PBEsol gives Sc3TlC (Pm-3m) an atomic volume of 18.2 A^3/atom.